At the HSE06 hybrid DFT level, a neutral La vacancy defect (VLa) (site 2 of 2) in La3Pt4Ge2 (C2/m) (27-atom supercell, referenced to the pure elements) (remark: doubtful: it includes the strain energy of another functional's geometry) shows a ΔEf of 4.54 eV.
According to HSE06+D3(BJ), a neutral Hg vacancy defect (VHg) in CdHg2S3 (C2) (24-atom supercell, referenced to the pure elements) (remark: doubtful: it includes the strain energy of another functional's geometry) has a ΔEf of 2.38 eV.
At the r2SCAN meta-GGA level, a neutral Ba vacancy defect (VBa) (3-fold site) in Ba2OFAt (C2/m) (30-atom supercell, referenced to the pure elements) (remark: doubtful: it includes the strain energy of another functional's geometry) shows a ΔEf of 8.31 eV.
At the r²SCAN+SOC level, a neutral H vacancy defect (VH) in Ca5Sn3H (Fmmm) (36-atom supercell, referenced to the pure elements) (remark: doubtful: it includes the strain energy of another functional's geometry) shows a ΔEf of 0.88 eV.
According to r²SCAN+SOC, a neutral Zn vacancy defect (VZn) in ZrMoZn4 (F-43m) (24-atom supercell, referenced to the pure elements) has a ΔEf of 2.06 eV.
According to MACE-MPA-0 (machine-learned potential), neutral interstitial S (S(i)) in Pt2SSe3 (P3m1) (24-atom supercell, referenced to the pure elements) (remark: doubtful: it includes the strain energy of another functional's geometry) has a ΔEf of 2.10 eV.
According to r2SCAN meta-GGA, a neutral F interstitial defect (F(i)) in Ba2ZrTiO6 (Fm-3m) (30-atom supercell, referenced to the pure elements) has a ΔEf of 0.45 eV.
According to GGA-PBEsol, a neutral La vacancy defect (VLa) in La2Pt2Au (P4/mbm) (30-atom supercell, referenced to the pure elements) has a ΔEf of 4.00 eV.
At the GGA-PBEsol level, a neutral O vacancy in Cs2TaOCl5 (I4mm) (36-atom cell, from the pure elements) shows a ΔEf of 5.42 eV.
According to r²SCAN+D3(BJ), neutral interstitial In (In(i)) in Sr2Pd3InSn4 (P-4m2) (30-atom supercell, referenced to the pure elements) has a ΔEf of 0.82 eV.
According to r2SCAN meta-GGA, a neutral Cs vacancy in Cs2K2HgAs2 (R-3m) (28-atom cell, from the pure elements) has a ΔEf of 1.70 eV.
According to GGA-PBEsol, a neutral Zn vacancy (next to 3 Se and 1 Te) in Zn3Se2Te (C222) (24-atom cell, from the pure elements) has a ΔEf of 2.67 eV.
According to GGA-PBEsol, a neutral Sn vacancy defect (VSn) (5-fold site) in Sr2Cu4GaSn3 (P-4m2) (30-atom supercell, referenced to the pure elements) (remark: doubtful) has a ΔEf of 2.07 eV.
According to PET-MAD-S 1.6 (machine-learned potential), a neutral In-on-Sb antisite (InSb) (site 1 of 2) in In2PSb (P1) (32-atom supercell, referenced to the pure elements) has a ΔEf of 1.46 eV.
According to GGA-PBEsol, neutral interstitial Cs (Cs(i)) in Cs2MgCrH6 (P-3m1) (30-atom supercell, referenced to the pure elements) (remark: doubtful: a label or description may not fit the structure that was computed) has a ΔEf of 1.98 eV.
At the HSE06 hybrid DFT level, a neutral Na vacancy (site 1 of 2) in Na2LiRhCl6 (R3) (30-atom cell, from the pure elements) (remark: doubtful: it includes the strain energy of another functional's geometry) shows a ΔEf of 4.65 eV.
According to r2SCAN meta-GGA, a neutral Sb-on-In antisite (SbIn) in Ca3InNSb2 (Immm) (35-atom supercell, referenced to the pure elements) has a ΔEf of 0.68 eV.
According to N12, a neutral Au vacancy defect (VAu) (10-fold site) in Ti3Au4 (I4/mmm) (35-atom supercell, Au-rich conditions) (remark: doubtful: it includes the strain energy of another functional's geometry) has a ΔEf of 1.91 eV.
According to GGA-PBEsol, a neutral Pd-on-Pt antisite (PdPt) (site 3 of 4) in Ti2PtPdGe2 (Pm) (48-atom supercell, referenced to the pure elements) has a ΔEf of 0.69 eV.
According to vdW-DF-cx, neutral interstitial P (P(i)) in Sr2NiCuP2 (P-6m2) (24-atom supercell, referenced to the pure elements) (remark: doubtful: it includes the strain energy of another functional's geometry) has a ΔEf of 0.82 eV.
According to GGA-PBEsol, a neutral Li interstitial defect (Li(i)) in TaNbSi3C5 (P3m1) (40-atom supercell, referenced to the pure elements) has a ΔEf of 0.50 eV.
According to GGA-PBEsol, a neutral P-on-Al antisite (site 1 of 2) in InAl2BP4 (R3m) (32-atom cell, from the pure elements) has a ΔEf of 2.55 eV.
According to GGA-PBEsol, a neutral Rh-on-Hf antisite (RhHf) in Hf3Rh3Ni2B (P-62m) (27-atom supercell, referenced to the pure elements) has a ΔEf of 1.55 eV.
At the GGA-PBEsol level, a neutral In-on-Mg antisite (InMg) (next to 2 In and 10 Mg) in Mg7In (C2/m) (32-atom supercell, Mg-rich conditions) shows a ΔEf of 0.12 eV.
At the GGA-PBEsol level, a neutral B vacancy defect (VB) (site 1 of 5) in InB5N4As2 (Cm) (36-atom supercell, referenced to the pure elements) shows a ΔEf of 0.50 eV.
At the BEEF-vdW level, a neutral Co-on-Ti antisite (CoTi) (13-fold site) in Ti5Co2 (C2/c) (28-atom supercell, Co-rich conditions) (remark: doubtful: it includes the strain energy of another functional's geometry) shows a ΔEf of -0.04 eV.
At the DFT-LDA level, a neutral Ni vacancy defect (VNi) in PdNi2S4 (I41/amd) (28-atom supercell, referenced to the pure elements) (remark: doubtful: it includes the strain energy of another functional's geometry) shows a ΔEf of 2.89 eV.
According to rSCAN, a neutral Ga vacancy defect (VGa) (site 1 of 2) in Ga4Al3As7 (R3) (56-atom supercell, referenced to the pure elements) (remark: doubtful: it includes the strain energy of another functional's geometry) has a ΔEf of 4.06 eV.
At the MACE-MPA-0 (machine-learned potential) level, a neutral Ir-on-Y antisite (IrY) (next to 2 Fe, 10 Ga, 3 Ir and 2 Y) in Y2FeIrGa4 (Amm2) (32-atom supercell, referenced to the pure elements) (remark: not the ground state) shows a ΔEf of 2.82 eV.
At the HSE06 hybrid DFT level, a neutral Sc-on-Sn antisite (ScSn) (next to 4 Sc and 8 Sn) in LaScSn6 (P4/mmm) (32-atom supercell, referenced to the pure elements) (remark: doubtful: it includes the strain energy of another functional's geometry) shows a ΔEf of -1.47 eV.
According to HSE06 hybrid DFT, a neutral B vacancy defect (VB) (site 2 of 3) in chromium diboride (CrB2) (P63/mmc) (48-atom supercell, B-rich conditions) (remark: doubtful: it includes the strain energy of another functional's geometry) has a ΔEf of 1.58 eV.
According to MACE-MPA-0 (machine-learned potential), a neutral Al-on-Mn antisite in TiMnAl2 (P4/mmm) (32-atom cell, from the pure elements) has a ΔEf of 0.52 eV.